* clean Mo(110), reaction [C4H9S]* + GaCl3 → Cl* + [C4H9S]GaCl2* at a full inhibitor layer of butanethiol (bound by BuSH → C4H9S* + ½ H2; 5.9 per nm²), less one molecule per cell,, lateral cell area 1.54 nm², under 10 Pa of gas: transition-state theory on optB88-vdW//r2SCAN+rVV10 (remark: not checked against measurements; from a constrained structure, not a true saddle; the top may be a constrained point on the way into the layer; with estimated vibrations) log10 of the rate constant of the reaction from the adsorbed state in s⁻¹ (250 °C) 7.1
* gas-phase reaction Zr(NMe2)4 + NH3 → Zr(NH2)(NMe2)3 + HNMe2: r2SCAN-D4//PBE0-D3(BJ) (remark: not checked against measurements; the saddle lies below the separated products; the barrier from the reactants' complex may be much higher) activation enthalpy at 298 K (one step, from separated reactants) 5.3 kJ/mol
* otherwise H-passivated Si(110) surface, reaction GeH3* → GeH* + H2(g) (elimination from an adsorbed fragment; the group's H leaves with one of its own H atoms) at two bonded surface atoms (Ge-GeH3 and Ge-H), surface cell area 1.25 nm²: rev-vdW-DF2//r2SCAN+rVV10 (remark: not checked against measurements; a higher saddle may lie on the way; the saddle covers only part of the step; the surface rearranged as it relaxed) activation barrier 1.56 eV, reverse barrier (from the adsorbed products) 0.37 eV
* hydroxylated (101) face of α-cristobalite (SiO2) bearing 4.9 Q³ silanols per nm², etch step (*O)3Si(SH) + HF(g) + H2O(g) → (*O)3SiF + H2O(g) + H2S(g) (HF replacing SH, with H2O as the proton's relay), 1.63 nm² supercell: r2SCAN+rVV10 lower bound on the transition state's imaginary frequency 223 cm-1
* gas-phase dissociative ionization e⁻ + Te(OH)(OiPr) → Te(OH)⁺ + OiPr + 2 e⁻: ωB97M-V//ωB97X-D3(BJ) (remark: not checked against measurements) thermochemical threshold energy at 0 K 11.01 eV
* elementary step CH3N(CH2)CH3* → CH3N(CH)CH3* + H* at the Al/Co-terminated (110) surface of CoAl: harmonic transition-state theory on optB88-vdW//rev-vdW-DF2 (remark: the same calculation in rev-vdW-DF2 missed its lab check on barriers) log10 of the forward rate constant in s⁻¹ (200 °C) 11.3, log10 of the forward rate constant in s⁻¹ (300 °C) 11.7, log10 of the forward rate constant in s⁻¹ (400 °C) 11.9, log10 of the backward rate constant in s⁻¹ (300 °C, per site at unit coverages) 7.7
* one Ti atom adsorbed on a freestanding 1H-MoS2 monolayer bearing one upper-surface V_S, at 6% biaxial tension: rev-vdW-DF2 on r2SCAN+rVV10 geometries (remark: not checked against measurements; leaving the opening costs more) barrier to pass through the sheet from where it lands (from above) 1.00 eV, barrier to pass through the sheet from where it lands (from below) 1.00 eV, barrier to pass through the sheet from its deepest site 1.21 eV
* slab model of the monoclinic HfO2 (111) surface (P21/c, free-standing, 2 cation layers), unpassivated: r2SCAN+rVV10 (remark: this method missed its lab check) change from the bulk in the spacing between cation layers 1 and 2 (counted from the surface, mean of both faces) -1.2 %
* amorphous InGaZnO4, O atom (bonded to 1 In, 2 Ga and 1 Zn at 1.83 to 2.15 Å), sample 2, generated by quenching, no defect introduced: r2SCAN (remark: such values missed their lab check; a learned potential made the glass) quadrupole coupling C_Q of ¹⁷O -2.72 MHz, field-gradient asymmetry η 0.61
* Ag replacing Si at the Σ11 (113)[1-10] STGB in fluorite-structure CoSi2, one segregated atom for every 0.94 nm² of boundary: PBEsol (remark: not checked against measurements) segregation energy from a substitutional site in bulk CoSi2 (negative if bound) (most stable site) -1.36 eV
* the reaction Ti(C2H5)F3* + H* → TiF3* + C2H6* on Al-terminated Al3Ti(110): rev-vdW-DF2 (remark: this method missed its lab check) activation barrier from the separately adsorbed reactants 0.76 eV
* amorphous indium gallium zinc oxide with an atomic ratio of In:Ga:Zn = 1:3:6, O atom (bonded to 2 Ga and 1 Zn; 3.46 Å from the defect) at an O vacancy holding two H (charge +2; as one H on metal and a hydroxyl; the missing O was bonded to 1 Ga and 3 Zn; nearest metals Ga at 1.8 Å, Zn at 2.1 Å, Zn at 2.3 Å, Zn at 2.8 Å and Zn at 3.3 Å): HSE06 on r2SCAN geometries (remark: such values missed their lab check; a learned potential made the glass; the structure isn't a minimum in HSE06) quadrupole coupling C_Q of ¹⁷O 5.71 MHz